Computed values

Task: estimate the r²SCAN ΔSCF result for a Cu interstitial defect (Cu(i)) in germanium (at the measured lattice, charge +1, atom: Ge with 4 Ge at 2.45 to 2.49 Å and 1 Cu at 2.53 Å, 2.5 Å from the defect) (remark: such values missed their lab check; one k-point can split like atoms by about 0.3 eV).
Answer: Ge 2p binding energy shift with respect to the pristine bulk 0.32 eV, initial-state Ge 2p binding-energy shift with respect to the pristine crystal 0.35 eV and screening contribution to the Ge 2p binding-energy shift with respect to the pristine crystal -0.03 eV

Q: What does ωB97M-V//r²SCAN+rVV10 give for the reaction benzotriazole → C6H4N3* + H* (by N-H scission) on a-HfO2 (6.7 OH/nm²) (1.19 nm² supercell) (remark: not checked against measurements; one patch of a glass that a learned potential made)?
A: The ΔEr for forming the adsorbed products from the non-interacting reactants is -1.55 eV.

Q: What does DFT-PBEsol give for polar o-HfO2 with 6.25% of the cations replaced by Ti (epitaxial constraint: polar phase (111), biaxial strain -3%, orientation of lowest energy for this phase, 1 SQS, Hf30Ti2O64) (remark: not checked against measurements)?
A: The minimum pseudocubic lattice parameter is 4.954 Å, the intermediate pseudocubic lattice constant is 4.971 Å and the maximum pseudocubic lattice parameter is 5.149 Å.

Task: estimate the transition-state theory on rev-vdW-DF2//r²SCAN+rVV10 result for the reaction Ta(NMe2)5 → Ta(NMe2)4* + NMe2* (Ta(NMe2)5 = pentakis(dimethylamido)tantalum) at a full inhibitor layer of aniline (bound by aniline → C6H6N* + ½ H2; 2.0 per nm²), less one molecule per cell, on bare W(110) slab (lateral cell area 1.48 nm², under 10 Pa of gas) (remark: not checked against measurements; a lower path may exist; a product has no bond to the surface, and might desorb; the product can fall back, so it assumes a further step that takes 1 s; with estimated vibrations).
Answer: log10 of the site-normalized net reaction rate in s⁻¹ at 150 °C, with competing channels neglected -5.3, log10 of the site-normalized net reaction rate in s⁻¹ at 250 °C, with competing channels neglected -7.8 and log10 of the site-normalized net reaction rate in s⁻¹ at 350 °C, with competing channels neglected -9.4

Q: What does ωB97M-V/SMD//B3LYP-D4 give for the second transition state in the aqueous oxidation of the Si-Si bond of SiH(OSiH3)(SiH3)-SiH3 (a cluster model of silicon's native oxide) by H2O2 (3 further explicit waters, etchant at 1 mol/L, multistep oxidation; at this point: Si-O forms, Si-Si breaks, O-O breaks and 2 H transfers)?
A: The WBI of the Si–Si bond to the leaving group is 0.77, the intrinsic atomic orbital partial charge on the central silicon atom is 0.85 e and the IAO partial charge of the leaving silicon atom is 0.24 e.

Q: What does harmonic transition-state theory on rev-vdW-DF2 give for the reaction Mo(C6H6)2* → Mo(cyclo[CCHCHCHCHCH])(C6H6)* + H* on Mo(110) precovered with 1.1 C6H6 per nm² (surface cell area 1.75 nm²) (remark: this method missed its lab check on clean surfaces' barriers; any barrier to entering the layer is left out; may be too fast, as any rise to the separated fragments isn't counted)?
A: The log10(reaction probability per collision from the gas) at 300 °C, site blocking by the layer ignored is 0.0.

Task: estimate the PBEsol on r²SCAN+rVV10 geometries result for perovskite-structured SrTiO3 ((111) film clamped to the lattice of LaNiO3, space group C2/m, pseudocubic axes a ≤ b ≤ c) (remark: not checked against measurements).
Answer: mean Born dynamical charge of strontium in the a direction 2.52 e, mean Born charge of strontium in the b direction 2.55 e, average dynamical effective charge of strontium in the c direction 2.55 e, mean Born dynamical charge of titanium in the a direction 7.24 e, mean Born charge of titanium in the b direction 7.29 e and average dynamical effective charge of titanium in the c direction 7.29 e

Task: estimate the optB88-vdW//rev-vdW-DF2 result for CH3CHNCH3(ads) → CH3CNCH3(ads) + H(ads) on Al-terminated θ-phase CuAl2(001) (remark: the same calculation in rev-vdW-DF2 missed its lab check).
Answer: forward activation barrier from the adsorbed reactant 1.11 eV and TS energy vs. gas-phase reactant -1.13 eV

Q: What does PBEsol ΔSCF on r²SCAN+rVV10 geometries give for a C atom (in C4H12HfN2; bonded to 3 H and N; one of 4 alike) of the adsorbed product of the step N-H* + N-Hf(NMe2)3* → (N)2Hf(NMe2)2* + HNMe2 (earlier: Hf(NMe2)4 binds at N-H and loses NMe2 as HNMe2) on β-Si3N4(0001) with 6.0 NH2 and 6.0 NH per nm² (coverage 0.67 per nm²) (remark: its lab check passed, but had no case like this; the product may have lower forms)?
A: The C 1s binding energy (referenced to the vacuum level of the adsorbate-free surface, calibrated to one measured line) is 289.73 eV.

Task: estimate the PBEsol on rescaled r²SCAN geometries result for one chlorine atom captured by a single vacancy in hexagonal ruthenium [P6_3/mmc] (remark: not checked against measurements; the small cell strains the interstitial, raising its energy).
Answer: log10 of the vacancy concentration per host atom required to trap 50% of the Cl at 100 °C -85.4, log10 of the vacancy concentration per host atom required to trap 50% of the Cl at 400 °C -47.8 and log10 of the vacancy concentration per host atom required to trap 50% of the Cl at 800 °C -30.3

Q: What does DFT-PBEsol give for monoclinic (P21/c) Hf0.5Zr0.5O2 with uncompensated vacancies on 1.56% of the O sites (stress-free, one quasi-random Hf16Zr16O63 cell) (remark: not checked against measurements)?
A: The ΔE vs. Pca2_1 is -50.1 meV per formula unit.

Q: What does DFT-r2SCAN give for an O atom (bonded to 1 In, 1 Ga and 2 Zn; 2.86 Å from the defect) at an O vacancy holding two H (charge 0; as two H on metals; the missing O was bonded to 3 In; nearest metals In at 2.0 Å, In at 2.2 Å, In at 2.3 Å, Ga at 3.0 Å and Zn at 3.1 Å) in amorphous indium gallium zinc oxide with an atomic ratio of In:Ga:Zn = 4:2:3 (remark: such values missed their lab check; a learned potential made the glass)?
A: The C_Q (e²qQ/h) of ¹⁷O is 2.38 MHz and the EFG asymmetry parameter η is 0.13.

Task: estimate the PBE0-D3(BJ)//ωB97X-D3(BJ) result for the product complex of the gas-phase ligand exchange SiH(N(CH3)2)3 + Al(CH3)3 → Si(CH3)(N(CH3)2)3 + AlH(CH3)2 (S = 0) (remark: not checked against measurements).
Answer: relative enthalpy ΔH at 298 K (isolated reactants taken as zero) -93.9 kJ mol⁻¹

Task: estimate the r²SCAN-D4//ωB97X-D3(BJ) result for the gas-phase ion-pair formation e⁻ + Si(NMe2)2 → Si(NMe2)⁺ + NMe2⁻ + e⁻ (remark: not checked against measurements).
Answer: thermochemical reaction threshold ΔE(0 K) 9.44 eV

Task: estimate the ωB97M-V/SMD//B3LYP-D4 result for the transition state of the second step of aqueous silicon–nitrogen bond cleavage by OH⁻ in the silicon nitride model compound Si(NHSiH3)3–NH2 (3 further explicit waters, etchant at 1 mol/L, associative path; at this point: H transfer).
Answer: Si-N WBO (bond to leaving group) 0.53, intrinsic atomic orbital partial charge on the central silicon atom 1.69 e and IAO partial charge of the leaving nitrogen atom -0.90 e

Q: What does HSE06 on r²SCAN+rVV10 geometries give for La substituting for Hf paired with an O vacancy at the 180° domain wall on (010) in polar orthorhombic (Pca2₁) HfO2 (with the tetragonal pattern reversed and the polar layers in register, which is locally Pbca, charge +1, defect at (0, 0, 0) and (0.25, -0.25, -0.25) of the non-polar parent's cell, 3-fold O site, one defect per 53 Å² of wall, wall moving with oxygen staying in its cation tetrahedron) (remark: not checked against measurements)?
A: The domain-wall motion barrier without the defect, for the same wall area is 1.934 eV.

Q: What does r²SCAN+rVV10 give for the band of the Mo-O stretch of OH bonded to Mo (mixed with the motion of the slab's own bonds; one mode per cell) at the reacting site after the step O-MoCl4* + H2O → O-MoCl3(OH)* + HCl (earlier: MoCl5 binds at O-H and loses Cl as HCl) on α-cristobalite SiO2(101) with a single-silanol density of 4.9 nm⁻² (cell area 1.6 nm²) (remark: the product may have lower forms; less sure, as it couples to atoms that were held)?
A: The contribution of the assigned motion to the band is 56 %.

Q: What does r²SCAN + harmonic transition-state theory give for a Si dangling bond (backed by three Si, a centre of the Pb family) near the interface of (110)-oriented Si with a HfO2/SiO2 stack on top (0.9 Å into the Si from interface 1, the upper (110) face of Si against SiO2, total charge 0, reaction: Si• + H2 → Si-H + H) (remark: one path at one site in one model; the released atom ends up bonded, not free; only H's modes are counted; no tunnelling; the same calculation in HSE06 missed its lab check)?
A: The ratio of forward rate constants for H and D, kf(H)/kf(D), at 125 °C is 4.8, the ratio of forward rate constants for H and D, kf(H)/kf(D), at 400 °C is 2.9, the KIE (kH/kD) of the reverse reaction at 125 °C is 3.7 and the KIE (kH/kD) of the reverse reaction at 400 °C is 2.1.

Q: What does scalar-relativistic MP2 give for a free pair of neutral calcium and molybdenum atoms (lowest electronic state found, head-on collision, vs. center-of-mass energy) (remark: not checked against measurements; less sure, as one determinant describes the pair poorly)?
A: The distance of closest approach at 1 eV is 2.368 Å and the distance of closest approach at 3 eV is 1.912 Å.

Task: estimate the DFT-r2SCAN result for a freestanding 0.44-nm-thick (0001)-oriented thin film of hexagonal tantalum disilicide [P6_222] (at 300 K, for charge transport in the [10-10] direction in a slab of 2 atomic planes) (remark: not checked against measurements).
Answer: ballistic conductance per unit width 4.74 G₀/nm, G_ballistic/A 0.840 ×10¹⁵ S/m², ballistic G/A as a fraction of the bulk value 2.36 and CRTA conductivity divided by the bulk value at identical τ 2.95

Task: estimate the rev-vdW-DF2 result for the reaction COOH* → CO2* + H* on Rh(111).
Answer: TS O···H distance (bond cleavage) 1.46 Å, TS imaginary mode frequency with a frozen slab (absolute value) 957 cm-1, q_ads(TS), net Bader charge -0.39 e and zero-point energy contribution to the forward activation barrier -0.23 eV

Q: What does ωB97X-D3(BJ) give for the gas-phase protolysis Pt(acac)2 + N2H4 → Pt(NH2NH)(acac) + Hacac (Hacac: acetylacetone (enol), acac: acetylacetonate)?
A: The ΔS_rxn at 298 K and 1 bar is 39.1 J/(mol K) and the ΣZPE(products) − ΣZPE(reactants) is 0.2 kJ mol⁻¹.

Q: What does DFT-r2SCAN give for an As dangling bond (backed by one As, one Ga and one In) near the interface of Al2O3 on As-terminated In0.5Ga0.5As(001) (1.4 Å into the In0.5Ga0.5As from interface 2, the lower As-terminated (001) face of In0.5Ga0.5As against Al2O3, total charge 0, reaction: As-H → bare As + H on a nearby anion) (remark: one path at one site in one model; only H's modes are counted; not checked against measurements)?
A: The ZPE correction to Ea,fwd with ordinary hydrogen (protium) is -0.070 eV, the forward-barrier shift from zero-point motion with deuterium is -0.050 eV, the zero-point energy correction to the reverse barrier for hydrogen is -0.137 eV, the ΔZPE of the reverse barrier with deuterium is -0.097 eV, the ΔE_ZPE (reaction, H) is 0.067 eV and the ZPE correction to ΔE_rxn with D in place of H is 0.047 eV.

Q: What does DFT-r2SCAN give for the Al adatom on Al/Rh-terminated CsCl-type RhAl(110) (ideal cut) (remark: not checked against measurements; uses lower magnetic states in which it wasn't relaxed)?
A: The ν0 across [001] from the Vineyard formula is 6.2 THz and the magnitude of the imaginary frequency at the saddle point, across [001] is 1.3 THz.